removal of SiH3 from gaseous La(SiH3)Cl2 to leave LaCl2 by CCSD(T)//ωB97X-D3(BJ) (remark: not checked against measurements) -> dissociation energy at 0 K 2.36 eV
gas-phase dissociation Rh(NH2)(chd) → Rh(NH2) + chd, chd: 1,3-cyclohexadiene by r2SCAN-D4//ωB97X-D3(BJ) (remark: not checked against measurements) -> dissociation energy at 0 K 3.27 eV
gas-phase dissociation BiPh2 → BiPh + Ph by B2GP-PLYP-D3(BJ)//ωB97X-D3(BJ) (remark: not checked against measurements) -> dissociation energy at 0 K 2.32 eV
gas-phase dissociation SiH2(NHMe2) → SiH(NHMe2) + H by r2SCAN-D4//ωB97X-D3(BJ) (remark: not checked against measurements) -> dissociation energy at 0 K 3.19 eV
gas-phase dissociation SnMe3F → SnMe2F + CH3 by CCSD(T)//ωB97X-D3(BJ) (remark: not checked against measurements) -> dissociation energy at 0 K 3.01 eV
gas-phase dissociation MoCpCl(CO)3 → MoCp(CO)3 + Cl by ωB97M-V//ωB97X-D3(BJ) (remark: not checked against measurements) -> dissociation energy at 0 K 3.18 eV
gas-phase dissociation Ir(cod) → Ir + cod, cod: 1,5-cyclooctadiene by PBE0-D3(BJ)//ωB97X-D3(BJ) (remark: not checked against measurements; includes a large, rough spin-orbit shift) -> dissociation energy at 0 K 3.30 eV
removal of SiH3 from gaseous Si3H8 to leave Si2H5 by PBE0-D3(BJ)//ωB97X-D3(BJ) (remark: not checked against measurements) -> dissociation energy at 0 K 3.11 eV
gas-phase dissociation tBuCOOH → CH3C(CH2)(CH3)C(O)OH + H, parent molecule: pivalic acid by ωB97M-V//ωB97X-D3(BJ) (remark: not checked against measurements) -> dissociation energy at 0 K 4.34 eV
gas-phase dissociation Ru(allyl)(CO)2 → Ru(allyl)(CO) + CO by PBE0-D3(BJ)//ωB97X-D3(BJ) (remark: not checked against measurements) -> dissociation energy at 0 K 2.18 eV
dissociation of gaseous Re(NH2) into Re and NH2 by r2SCAN-D4//ωB97X-D3(BJ) (remark: not checked against measurements) -> dissociation energy at 0 K 2.85 eV
the gas-phase dissociation GeCl(OEt) → Ge(OEt) + Cl by B2GP-PLYP-D3(BJ)//ωB97X-D3(BJ) (remark: not checked against measurements) -> dissociation energy at 0 K 4.28 eV
the gas-phase dissociation MoCp2(OMe) → MoCp(OMe) + Cp by B2GP-PLYP-D3(BJ)//ωB97X-D3(BJ) (remark: not checked against measurements) -> dissociation energy at 0 K 3.39 eV
the gas-phase dissociation Ni(CO)2(OH2) → Ni(CO)2 + H2O by PBE0-D3(BJ)//ωB97X-D3(BJ) (remark: not checked against measurements) -> dissociation energy at 0 K 0.50 eV
gas-phase dissociation AlHEt → AlH + C2H5 by ωB97M-V//ωB97X-D3(BJ) (remark: not checked against measurements) -> dissociation energy at 0 K 1.59 eV
gas-phase dissociation Zr(MeCp)2Me(OMe) → Zr(MeCp)2Me + OCH3 by B2GP-PLYP-D3(BJ)//ωB97X-D3(BJ) (remark: not checked against measurements) -> dissociation energy at 0 K 4.46 eV
removal of SiH3O from gaseous ZrCl3(OSiH3) to leave ZrCl3 by ωB97M-V//ωB97X-D3(BJ) (remark: not checked against measurements) -> dissociation energy at 0 K 5.65 eV
removal of SH from gaseous Zn(SH)2 to leave Zn(SH) by ωB97M-V//ωB97X-D3(BJ) (remark: not checked against measurements) -> dissociation energy at 0 K 3.59 eV
the gas-phase dissociation BH2(OH) → BH2 + OH by B2GP-PLYP-D3(BJ)//ωB97X-D3(BJ) (remark: not checked against measurements) -> dissociation energy at 0 K 6.41 eV
gas-phase dissociation HfH(NMe2) → Hf(NMe2) + H by B2GP-PLYP-D3(BJ)//ωB97X-D3(BJ) (remark: not checked against measurements; the spin-orbit correction may lower a closed shell slightly too much) -> dissociation energy at 0 K 2.84 eV
the gas-phase dissociation YCl3(PH3) → YCl3 + PH3 by ωB97M-V//ωB97X-D3(BJ) (remark: not checked against measurements) -> dissociation energy at 0 K 0.81 eV
the gas-phase dissociation TaF3Cl2 → TaF3Cl + Cl by r2SCAN-D4//ωB97X-D3(BJ) (remark: not checked against measurements) -> dissociation energy at 0 K 4.29 eV
gas-phase bond fission of MoOCl3 yielding MoCl3 + O by r2SCAN-D4//ωB97X-D3(BJ) (remark: not checked against measurements) -> dissociation energy at 0 K 6.30 eV
the gas-phase dissociation Al(O2CH)2 → Al(O2CH) + O2CH by ωB97M-V//ωB97X-D3(BJ) (remark: not checked against measurements) -> dissociation energy at 0 K 3.71 eV